Calculated properties

According to r2SCAN, ZnCdI4 (P2221) has a directionally averaged hole effective mass (harmonic mean) of 0.802 m₀.